ZnO (wurtzite), Mg content 50% of cation sites, (0001) film at 0% biaxial strain, one quasi-random Zn24Mg24O48 cell | r2SCAN+rVV10 (remark: this method missed its lab check) | high-frequency relative permittivity ε∞ perpendicular to c 3.40 | ε∞ (E ∥ c) 3.47
GaN (wurtzite), Fe content 8.33% of cation sites, stress-free, one quasi-random Ga44Fe4N48 cell | DFT-HSE06 (remark: the same calculation in r2SCAN+rVV10 missed its lab check) | high-frequency relative permittivity ε∞ perpendicular to c 5.31 | ε∞ (E ∥ c) 5.45
wurtzite ZnO with Be on 16.7% of the cation sites, stress-free, one quasi-random Zn40Be8O48 cell | DFT (LDA) (remark: the same calculation in r2SCAN+rVV10 missed its lab check) | high-frequency relative permittivity ε∞ perpendicular to c 4.40 | ε∞ (E ∥ c) 4.50
wurtzite GaN with Gd on 33.3% of the cation sites, stress-free, one quasi-random Ga32Gd16N48 cell | DFT (LDA) (remark: the same calculation in r2SCAN+rVV10 missed its lab check) | high-frequency relative permittivity ε∞ perpendicular to c 6.75 | ε∞ (E ∥ c) 6.77
wurtzite AlN with Lu on 33.3% of the cation sites, (0001) film at +1% biaxial strain, one quasi-random Al32Lu16N48 cell | r2SCAN+rVV10 (remark: this method missed its lab check) | high-frequency relative permittivity ε∞ perpendicular to c 5.03 | ε∞ (E ∥ c) 5.21
wurtzite GaN with Sr on 12.5% of the cation sites and Ti on 12.5% of the cation sites, stress-free, one quasi-random Ga36Sr6Ti6N48 cell | DFT-HSE06 (remark: the same calculation in r2SCAN+rVV10 missed its lab check) | high-frequency relative permittivity ε∞ perpendicular to c 5.59 | ε∞ (E ∥ c) 5.72
wurtzite AlN with Mg on 4.17% of the cation sites and Ti on 4.17% of the cation sites, stress-free, one quasi-random Al44Mg2Ti2N48 cell | DFT-HSE06 (remark: the same calculation in r2SCAN+rVV10 missed its lab check) | high-frequency relative permittivity ε∞ perpendicular to c 4.27 | ε∞ (E ∥ c) 4.48
GaN (wurtzite), Nd content 8.33% of cation sites, stress-free, one quasi-random Ga44Nd4N48 cell | DFT (LDA) (remark: the same calculation in r2SCAN+rVV10 missed its lab check) | high-frequency relative permittivity ε∞ perpendicular to c 6.09 | ε∞ (E ∥ c) 6.23